First-principles data

* FeCaSb2O6 (R3): r2SCAN 589 nm reflectivity 13.89 %, n(589 nm) 2.164, Im(ñ) at 589 nm 0.203, n(193 nm) 2.134, Im(ñ) at 193 nm 0.959
* Sn3Cl2Br4 (P-3m1): HSE06+BSE 589 nm reflectivity 19.67 %, n(589 nm) 2.594
* B3 magnesium telluride, uniaxially strained by -4.5% along [111]: HSE06+BSE 589 nm reflectivity 21.79 %, n(589 nm) 2.751
* A15 trimolybdenum silicide (Pm-3n), +3% biaxial (001) strain at constant perpendicular cell length: r2SCAN 589 nm reflectivity 59.50 %, n(589 nm) 4.445, Im(ñ) at 589 nm 3.775, n(193 nm) 1.734, Im(ñ) at 193 nm 2.765
* Pd3TeSSe4 (P3m1): LDA 589 nm reflectivity 73.70 %, n(589 nm) 2.229, Im(ñ) at 589 nm 4.844, n(193 nm) 1.668, Im(ñ) at 193 nm 1.129
* Lu2Ge2O5 (P-3m1), with the lattice vectors of Sc2Ge2O5: rev-vdW-DF2 589 nm reflectivity 24.32 %, n(589 nm) 2.899, Im(ñ) at 589 nm 0.344, n(193 nm) 1.999, Im(ñ) at 193 nm 1.465
* Nb2SnCaO8 (I-4m2): r2SCAN 589 nm reflectivity 13.91 %, n(589 nm) 2.190, Im(ñ) at 589 nm 0.000, n(193 nm) 2.305, Im(ñ) at 193 nm 1.144
* copper aluminum diselenide (CuAlSe2) (R3m): r2SCAN 589 nm reflectivity 25.45 %, n(589 nm) 2.958, Im(ñ) at 589 nm 0.453, n(193 nm) 2.337, Im(ñ) at 193 nm 2.018; vs expt.: CuAlSe2 (chalcopyrite, I-42d): refractive index = 2.6
* Cd3SbBr3 (Pm-3m), (111)-plane biaxial strain: -3.6%: N12 589 nm reflectivity 28.97 %, n(589 nm) 2.893, Im(ñ) at 589 nm 1.065, n(193 nm) 1.429, Im(ñ) at 193 nm 1.264
* InNbF3 (Pm-3m): PBEsol (remark: doubtful: a missing or small moment may come from starting with too little spin, or none) 589 nm reflectivity 51.15 %, n(589 nm) 0.554, Im(ñ) at 589 nm 1.456, n(193 nm) 1.720, Im(ñ) at 193 nm 0.684
* AgAu5P (P4/mmm): PBEsol (remark: doubtful: two programs disagree under PBEsol) 589 nm reflectivity 66.81 %, Im(ñ) at 589 nm 3.784, n(193 nm) 1.239
* Al2CuMo (P4/mmm), (100)-plane biaxial strain: +1.2%: r2SCAN 589 nm reflectivity 44.59 %, n(589 nm) 3.171, Im(ñ) at 589 nm 2.343, n(193 nm) 2.082, Im(ñ) at 193 nm 2.585
* BiSn2SbTe5 (P1), ordering with P1 symmetry, 33% of pairs unlike: PBEsol 589 nm reflectivity 68.19 %, n(589 nm) 3.281, Im(ñ) at 589 nm 4.788, n(193 nm) 1.485, Im(ñ) at 193 nm 1.870
* Cd2Hg2S3Te (P4mm): TPSS 589 nm reflectivity 31.17 %, n(589 nm) 3.097, Im(ñ) at 589 nm 1.101, n(193 nm) 1.591, Im(ñ) at 193 nm 1.610
* Al12NbTi3 (Im-3m): PBEsol 589 nm reflectivity 48.10 %, n(589 nm) 2.876, Im(ñ) at 589 nm 2.672, n(193 nm) 0.908, Im(ñ) at 193 nm 3.208
* Zr4MoN4 (I4/m): PBEsol 589 nm reflectivity 54.47 %, n(589 nm) 3.083, Im(ñ) at 589 nm 3.227, n(193 nm) 2.311, Im(ñ) at 193 nm 1.823
* Nb4O5 (P42/nmc), +2.4% biaxial strain in the (100) plane, other dimensions held: r2SCAN 589 nm reflectivity 44.69 %, n(589 nm) 4.346, Im(ñ) at 589 nm 1.689, n(193 nm) 1.955, Im(ñ) at 193 nm 1.212
* silver aluminum sulfide (AgAlS2) (Amm2), with the lattice vectors of AgAlSe2: r2SCAN (remark: doubtful: a control may not isolate what it is meant to, or may not be quite as described) 589 nm reflectivity 18.80 %, n(589 nm) 2.476, Im(ñ) at 589 nm 0.338, n(193 nm) 2.232, Im(ñ) at 193 nm 1.335; vs expt.: unstrained AgAlS2 (chalcopyrite, I-42d): refractive index = 2.3
* Al2InNAsP (Pm): r2SCAN+rVV10 589 nm reflectivity 25.99 %, n(589 nm) 3.056, Im(ñ) at 589 nm 0.255, n(193 nm) 1.816, Im(ñ) at 193 nm 2.351
* Ta2WO8 (Cm): rMGGAC 589 nm reflectivity 14.43 %, n(589 nm) 2.224, Im(ñ) at 589 nm 0.021, n(193 nm) 1.972, Im(ñ) at 193 nm 1.282
* andalusite (Al2SiO5), pressure: 16 GPa: HSE06 589 nm reflectivity 5.115 %, n(589 nm) 1.585, Im(ñ) at 589 nm 0.000, n(193 nm) 1.685, Im(ñ) at 193 nm 0.000; vs expt.: Al2SiO5 (andalusite, Pnnm) at ambient pressure: refractive index = 1.638 (single crystal, at 589 nm, mean of principal indices)
* Cu5PdP (P4/mmm): PBEsol 589 nm reflectivity 66.45 %, n(589 nm) 1.874, Im(ñ) at 589 nm 3.753, n(193 nm) 1.341, Im(ñ) at 193 nm 1.687
* Ag6ZnGa (P-6m2), at 9 GPa: EV93 589 nm reflectivity 81.51 %, n(589 nm) 0.932, Im(ñ) at 589 nm 4.054, n(193 nm) 1.091, Im(ñ) at 193 nm 1.457
* Mn2WGe (P4/mmm), (001)-plane biaxial strain: +0.75%: WC 589 nm reflectivity 62.22 %, n(589 nm) 3.813, Im(ñ) at 589 nm 4.148, n(193 nm) 1.543, Im(ñ) at 193 nm 2.822